DFT results

compound & space group & system & method & remark & lattice thermal conductivity at 300 K (1e21 defects/cm³) [W/(m K)] \\
\hline
4H-SiC & No. 186 & Ru substitutional on Si, 4H, Si(h) site, neutral defect, directionally averaged & r2SCAN + T-matrix and Boltzmann transport & this method missed its lab check; rough, as it's largely extrapolated to long waves & 64.2 \\